Within ωB97M-V/SMD//B3LYP-D4, the second transition state in the aqueous cleavage of the Si-C bond of SiF3-CH3 (a cluster model of a low-k organosilicate) by HF (6 further explicit waters, etchant at 1 mol/L, associative path; at this point: Si-O forms) is found to have a Wiberg bond order (WBO) of the silicon–carbon bond to the leaving group of 0.76, an intrinsic atomic orbital partial charge on the central silicon atom of 1.91 e, a leaving C atom charge (IAO) of -0.92 e and a Si-O WBO (bond being formed) of 0.15.
Within ωB97M-V/SMD//B3LYP-D4, the second transition state in the aqueous cleavage of the Si-C bond of SiF3-CH3 (a cluster model of a low-k organosilicate) by HF2⁻ (3 further explicit waters, etchant at 1 mol/L, associative path; at this point: Si-F forms and H transfer) is found to have a Wiberg bond order (WBO) of the silicon–carbon bond to the leaving group of 0.73, an intrinsic atomic orbital partial charge on the central silicon atom of 1.92 e, a leaving C atom charge (IAO) of -0.94 e and a Si-F WBO (bond being formed) of 0.21.
the second intermediate in the aqueous cleavage of the Si-C bond of Si(NH2)3-CH2SiH3 (a cluster model of SiCN) by HF2⁻ (3 further explicit waters, etchant at 1 mol/L, associative path; at this point: adduct) was studied in ωB97M-V/SMD//B3LYP-D4, where its Wiberg bond order (WBO) of the silicon–carbon bond to the leaving group equals 0.68, its intrinsic atomic orbital partial charge on the central silicon atom equals 1.69 e and its leaving C atom charge (IAO) equals -1.09 e.
Within ωB97M-V/SMD//B3LYP-D4, the second transition state in the aqueous cleavage of the Si-C bond of Si(OH)2F-CH3 (a cluster model of a low-k organosilicate) by F⁻ (3 further explicit waters, etchant at 1 mol/L, associative path; at this point: Si-C breaks and 2 H transfers) is found to have a Wiberg bond order (WBO) of the silicon–carbon bond to the leaving group of 0.24, an intrinsic atomic orbital partial charge on the central silicon atom of 1.96 e and a leaving C atom charge (IAO) of -0.98 e.
Within ωB97M-V/SMD//B3LYP-D4, the first transition state in the aqueous cleavage of the Si-C bond of Si(CH2SiH3)2F-CH2SiH3 (a cluster model of SiC or SiCO) by acid hydrolysis with H3O⁺ (3 further explicit waters, etchant at 1 mol/L, direct path with no adduct; at this point: 2 H transfers) is found to have a Wiberg bond order (WBO) of the silicon–carbon bond to the leaving group of 0.59, an intrinsic atomic orbital partial charge on the central silicon atom of 1.70 e and a leaving C atom charge (IAO) of -1.09 e.
Within ωB97M-V/SMD//B3LYP-D4, the second transition state in the aqueous cleavage of the Si-C bond of Si(OSiH3)(OH)2-CH3 (a cluster model of a low-k organosilicate) by HF (3 further explicit waters, etchant at 1 mol/L, associative path; at this point: Si-C breaks and 3 H transfers) is found to have a Wiberg bond order (WBO) of the silicon–carbon bond to the leaving group of 0.43, an intrinsic atomic orbital partial charge on the central silicon atom of 1.87 e and a leaving C atom charge (IAO) of -0.88 e.
Within ωB97M-V/SMD//B3LYP-D4, the second transition state in the aqueous cleavage of the Si-C bond of Si(OSiH3)3-CH3 (a cluster model of a low-k organosilicate) by HF2⁻ (3 further explicit waters, etchant at 1 mol/L, associative path; at this point: Si-C breaks and H transfer) is found to have a Wiberg bond order (WBO) of the silicon–carbon bond to the leaving group of 0.43, an intrinsic atomic orbital partial charge on the central silicon atom of 1.86 e and a leaving C atom charge (IAO) of -0.85 e.
Within ωB97M-V/SMD//B3LYP-D4, the first transition state in the aqueous cleavage of the Si-C bond of Si(OH)2F-CH2SiH3 (a cluster model of SiC or SiCO) by HF2⁻ (3 further explicit waters, etchant at 1 mol/L, associative path; at this point: Si-F forms and H transfer) is found to have a Wiberg bond order (WBO) of the silicon–carbon bond to the leaving group of 0.78, an intrinsic atomic orbital partial charge on the central silicon atom of 1.89 e, a leaving C atom charge (IAO) of -1.14 e and a Si-F WBO (bond being formed) of 0.14.